Calculated properties

| Compound | System | Theory | Remark | Result |
|---|---|---|---|---|
| gas-phase reaction CrCp(CO)2(NO) → CrCp(CO)2 + NO | - | a collision-limit estimate on r²SCAN-D4//PBE0-D3(BJ) | not checked against measurements | log10 of an upper bound on the high-pressure rate constant in s⁻¹ (200 °C) -15.5; log10 of an upper bound on the high-pressure rate constant in s⁻¹ (300 °C) -9.3; log10 of an upper bound on the high-pressure rate constant in s⁻¹ (400 °C) -5.0 |
| gas-phase reaction Co(hfac)2 → Co(hfac) + hfac | hfac: hexafluoroacetylacetonato | a collision-limit estimate on r²SCAN-D4//PBE0-D3(BJ) | not checked against measurements | log10 of an upper bound on the high-pressure rate constant in s⁻¹ (200 °C) -27.6; log10 of an upper bound on the high-pressure rate constant in s⁻¹ (300 °C) -19.0; log10 of an upper bound on the high-pressure rate constant in s⁻¹ (400 °C) -13.0 |
| gas-phase reaction TeCl(NMe2) → TeCl + NMe2 | - | a collision-limit estimate on CCSD(T)//PBE0-D3(BJ) | not checked against measurements; spin-orbit coupling is treated only roughly | log10 of an upper bound on the high-pressure rate constant in s⁻¹ (200 °C) -3.5; log10 of an upper bound on the high-pressure rate constant in s⁻¹ (300 °C) 0.3; log10 of an upper bound on the high-pressure rate constant in s⁻¹ (400 °C) 3.0 |
| gas-phase reaction ReO3(NH2) → ReO3 + NH2 | - | a collision-limit estimate on ωB97M-V//PBE0-D3(BJ) | not checked against measurements | log10 of an upper bound on the high-pressure rate constant in s⁻¹ (200 °C) -23.6; log10 of an upper bound on the high-pressure rate constant in s⁻¹ (300 °C) -16.4; log10 of an upper bound on the high-pressure rate constant in s⁻¹ (400 °C) -11.3 |
| gas-phase reaction FeCpI(CO)2 → FeCp(CO)2 + I | - | a collision-limit estimate on r²SCAN-D4//PBE0-D3(BJ) | not checked against measurements | log10 of an upper bound on the high-pressure rate constant in s⁻¹ (200 °C) -4.4; log10 of an upper bound on the high-pressure rate constant in s⁻¹ (300 °C) -0.6; log10 of an upper bound on the high-pressure rate constant in s⁻¹ (400 °C) 2.0 |
| gas-phase reaction Se(iBu)Cl → SeCl + iBu | - | a collision-limit estimate on ωB97M(2)//PBE0-D3(BJ) | not checked against measurements | log10 of an upper bound on the high-pressure rate constant in s⁻¹ (200 °C) -10.8; log10 of an upper bound on the high-pressure rate constant in s⁻¹ (300 °C) -5.6; log10 of an upper bound on the high-pressure rate constant in s⁻¹ (400 °C) -1.9 |
| gas-phase reaction TeHMe → TeMe + H | - | a collision-limit estimate on CCSD(T)//PBE0-D3(BJ) | not checked against measurements; spin-orbit coupling is treated only roughly | log10 of an upper bound on the high-pressure rate constant in s⁻¹ (200 °C) -13.8; log10 of an upper bound on the high-pressure rate constant in s⁻¹ (300 °C) -8.6; log10 of an upper bound on the high-pressure rate constant in s⁻¹ (400 °C) -5.0 |
| gas-phase reaction SbMe3 → SbMe2 + Me | - | a collision-limit estimate on ωB97M-V//PBE0-D3(BJ) | not checked against measurements | log10 of an upper bound on the high-pressure rate constant in s⁻¹ (200 °C) -9.0; log10 of an upper bound on the high-pressure rate constant in s⁻¹ (300 °C) -4.3; log10 of an upper bound on the high-pressure rate constant in s⁻¹ (400 °C) -0.9 |
| gas-phase reaction ZrMe4 → ZrMe3 + Me | - | a collision-limit estimate on CCSD(T)//PBE0-D3(BJ) | not checked against measurements | log10 of an upper bound on the high-pressure rate constant in s⁻¹ (200 °C) -16.1; log10 of an upper bound on the high-pressure rate constant in s⁻¹ (300 °C) -10.1; log10 of an upper bound on the high-pressure rate constant in s⁻¹ (400 °C) -5.8 |
| gas-phase reaction Ta(vinyl)F4 → TaF4 + vinyl | - | a collision-limit estimate on ωB97M-V//PBE0-D3(BJ) | not checked against measurements | log10 of an upper bound on the high-pressure rate constant in s⁻¹ (200 °C) -16.5; log10 of an upper bound on the high-pressure rate constant in s⁻¹ (300 °C) -10.3; log10 of an upper bound on the high-pressure rate constant in s⁻¹ (400 °C) -6.0 |
| gas-phase reaction Sn(OAc)2 → Sn(OAc) + OAc | - | a collision-limit estimate on ωB97M(2)//PBE0-D3(BJ) | not checked against measurements | log10 of an upper bound on the high-pressure rate constant in s⁻¹ (200 °C) -25.9; log10 of an upper bound on the high-pressure rate constant in s⁻¹ (300 °C) -17.9; log10 of an upper bound on the high-pressure rate constant in s⁻¹ (400 °C) -12.4 |
| gas-phase reaction TeCl(NiPr2) → TeCl + NiPr2 | - | a collision-limit estimate on ωB97M-V//PBE0-D3(BJ) | not checked against measurements; spin-orbit coupling is treated only roughly | log10 of an upper bound on the high-pressure rate constant in s⁻¹ (200 °C) -2.0; log10 of an upper bound on the high-pressure rate constant in s⁻¹ (300 °C) 1.7; log10 of an upper bound on the high-pressure rate constant in s⁻¹ (400 °C) 4.2 |
| the gas-phase reaction GeMe3(SiMe3) → GeMe3 + SiMe3 | - | a collision-limit estimate on CCSD(T)//PBE0-D3(BJ) | not checked against measurements | log10 of an upper bound on the high-pressure rate constant in s⁻¹ (200 °C) -15.8; log10 of an upper bound on the high-pressure rate constant in s⁻¹ (300 °C) -9.7; log10 of an upper bound on the high-pressure rate constant in s⁻¹ (400 °C) -5.4 |
| the gas-phase reaction ZrEt3 → ZrEt2 + Et | - | a collision-limit estimate on ωB97M(2)//PBE0-D3(BJ) | not checked against measurements; a ground state's spin is unsure | log10 of an upper bound on the high-pressure rate constant in s⁻¹ (200 °C) -12.2; log10 of an upper bound on the high-pressure rate constant in s⁻¹ (300 °C) -6.9; log10 of an upper bound on the high-pressure rate constant in s⁻¹ (400 °C) -3.2 |
| gas-phase reaction ReCp(CO)2(PF3) → ReCp(CO)2 + PF3 | - | a collision-limit estimate on ωB97M-V//PBE0-D3(BJ) | not checked against measurements | log10 of an upper bound on the high-pressure rate constant in s⁻¹ (200 °C) -12.0; log10 of an upper bound on the high-pressure rate constant in s⁻¹ (300 °C) -6.6; log10 of an upper bound on the high-pressure rate constant in s⁻¹ (400 °C) -2.8 |
| gas-phase reaction Zr(NMe2)3(OtBu) → Zr(NMe2)3 + OtBu | - | a collision-limit estimate on PBE0-D3(BJ) | not checked against measurements | log10 of an upper bound on the high-pressure rate constant in s⁻¹ (200 °C) -32.9; log10 of an upper bound on the high-pressure rate constant in s⁻¹ (300 °C) -23.7; log10 of an upper bound on the high-pressure rate constant in s⁻¹ (400 °C) -17.3 |
| gas-phase reaction MnCl3 → MnCl2 + Cl | - | a collision-limit estimate on CCSD(T)//PBE0-D3(BJ) | not checked against measurements; a large T1 diagnostic | log10 of an upper bound on the high-pressure rate constant in s⁻¹ (200 °C) -1.4; log10 of an upper bound on the high-pressure rate constant in s⁻¹ (300 °C) 1.6; log10 of an upper bound on the high-pressure rate constant in s⁻¹ (400 °C) 3.6 |
| the gas-phase reaction InMe2(CF3) → InMe2 + CF3 | - | a collision-limit estimate on PBE0-D3(BJ) | not checked against measurements | log10 of an upper bound on the high-pressure rate constant in s⁻¹ (200 °C) -10.2; log10 of an upper bound on the high-pressure rate constant in s⁻¹ (300 °C) -5.3; log10 of an upper bound on the high-pressure rate constant in s⁻¹ (400 °C) -1.8 |
| gas-phase reaction GaF2Cl → GaF2 + Cl | - | a collision-limit estimate on PBE0-D3(BJ) | not checked against measurements | log10 of an upper bound on the high-pressure rate constant in s⁻¹ (200 °C) -26.9; log10 of an upper bound on the high-pressure rate constant in s⁻¹ (300 °C) -19.3; log10 of an upper bound on the high-pressure rate constant in s⁻¹ (400 °C) -14.0 |
| the gas-phase reaction Cu(MeCp) → Cu + MeCp | - | a collision-limit estimate on PBE0-D3(BJ) | not checked against measurements | log10 of an upper bound on the high-pressure rate constant in s⁻¹ (200 °C) -4.6; log10 of an upper bound on the high-pressure rate constant in s⁻¹ (300 °C) -0.8; log10 of an upper bound on the high-pressure rate constant in s⁻¹ (400 °C) 1.8 |
| gas-phase reaction ReO3(OEt) → ReO3 + OEt | - | a collision-limit estimate on r²SCAN-D4//PBE0-D3(BJ) | not checked against measurements | log10 of an upper bound on the high-pressure rate constant in s⁻¹ (200 °C) -25.1; log10 of an upper bound on the high-pressure rate constant in s⁻¹ (300 °C) -17.3; log10 of an upper bound on the high-pressure rate constant in s⁻¹ (400 °C) -11.8 |
| the gas-phase reaction IrI3 → IrI2 + I | - | a collision-limit estimate on ωB97M(2)//PBE0-D3(BJ) | not checked against measurements; a ground state's spin is unsure; spin-orbit coupling is treated only roughly | log10 of an upper bound on the high-pressure rate constant in s⁻¹ (200 °C) -4.5; log10 of an upper bound on the high-pressure rate constant in s⁻¹ (300 °C) -1.1; log10 of an upper bound on the high-pressure rate constant in s⁻¹ (400 °C) 1.3 |
| gas-phase reaction AsMe2(NEt2) → AsMe2 + NEt2 | - | a collision-limit estimate on CCSD(T)//PBE0-D3(BJ) | not checked against measurements | log10 of an upper bound on the high-pressure rate constant in s⁻¹ (200 °C) -6.4; log10 of an upper bound on the high-pressure rate constant in s⁻¹ (300 °C) -1.9; log10 of an upper bound on the high-pressure rate constant in s⁻¹ (400 °C) 1.3 |
| gas-phase reaction BCl2(iPr-amd) → BCl2 + iPr-amd | iPr-amd: N,N'-diisopropylacetamidinato | a collision-limit estimate on ωB97M-V//PBE0-D3(BJ) | not checked against measurements | log10 of an upper bound on the high-pressure rate constant in s⁻¹ (200 °C) -38.6; log10 of an upper bound on the high-pressure rate constant in s⁻¹ (300 °C) -28.3; log10 of an upper bound on the high-pressure rate constant in s⁻¹ (400 °C) -21.0 |
| the gas-phase reaction [BH2(NEt2)]2 → 2 BH2(NEt2) | - | a collision-limit estimate on CCSD(T)//PBE0-D3(BJ) | not checked against measurements; at the collision or kT/h limit | log10 of an upper bound on the high-pressure rate constant in s⁻¹ (300 °C) 13.1 |
| gas-phase reaction Ta(iPr)F4 → TaF4 + iPr | - | a collision-limit estimate on ωB97M-V//PBE0-D3(BJ) | not checked against measurements | log10 of an upper bound on the high-pressure rate constant in s⁻¹ (200 °C) -9.2; log10 of an upper bound on the high-pressure rate constant in s⁻¹ (300 °C) -4.2; log10 of an upper bound on the high-pressure rate constant in s⁻¹ (400 °C) -0.8 |
| the gas-phase reaction SbMe2(NHtBu) → SbMe2 + NHtBu | - | a collision-limit estimate on r²SCAN-D4//PBE0-D3(BJ) | not checked against measurements | log10 of an upper bound on the high-pressure rate constant in s⁻¹ (200 °C) -5.6; log10 of an upper bound on the high-pressure rate constant in s⁻¹ (300 °C) -1.2; log10 of an upper bound on the high-pressure rate constant in s⁻¹ (400 °C) 1.9 |
| gas-phase reaction Rh(MeCp)(CO)2 → Rh(CO)2 + MeCp | - | a collision-limit estimate on ωB97M-V//PBE0-D3(BJ) | not checked against measurements; unsure, as CCSD(T) disagrees | log10 of an upper bound on the high-pressure rate constant in s⁻¹ (200 °C) -19.0; log10 of an upper bound on the high-pressure rate constant in s⁻¹ (300 °C) -12.1; log10 of an upper bound on the high-pressure rate constant in s⁻¹ (400 °C) -7.2 |
| gas-phase reaction Ru(CO)4(N2) → Ru(CO)4 + N2 | - | a collision-limit estimate on PBE0-D3(BJ) | not checked against measurements; at the collision or kT/h limit | log10 of an upper bound on the high-pressure rate constant in s⁻¹ (200 °C) 13.0 |
| gas-phase reaction SnCl2(py) → SnCl2 + pyridine | py: pyridine | a collision-limit estimate on ωB97M(2)//PBE0-D3(BJ) | not checked against measurements | log10 of an upper bound on the high-pressure rate constant in s⁻¹ (200 °C) 7.1; log10 of an upper bound on the high-pressure rate constant in s⁻¹ (300 °C) 9.1; log10 of an upper bound on the high-pressure rate constant in s⁻¹ (400 °C) 10.4 |
| gas-phase reaction GaF3(NMe3) → GaF3 + NMe3 | - | a collision-limit estimate on r²SCAN-D4//PBE0-D3(BJ) | not checked against measurements | log10 of an upper bound on the high-pressure rate constant in s⁻¹ (200 °C) -1.8; log10 of an upper bound on the high-pressure rate constant in s⁻¹ (300 °C) 1.7; log10 of an upper bound on the high-pressure rate constant in s⁻¹ (400 °C) 4.2 |
| gas-phase reaction AlF(OH)2 → Al(OH)2 + F | - | a collision-limit estimate on CCSD(T)//PBE0-D3(BJ) | not checked against measurements | log10 of an upper bound on the high-pressure rate constant in s⁻¹ (200 °C) -55.7; log10 of an upper bound on the high-pressure rate constant in s⁻¹ (300 °C) -43.0; log10 of an upper bound on the high-pressure rate constant in s⁻¹ (400 °C) -34.1 |